CeCl₈Na₂Np (P1̄, no. 2) / r²SCAN+U / energy above hull: 61 meV/atom / density: 3.29 g/cm³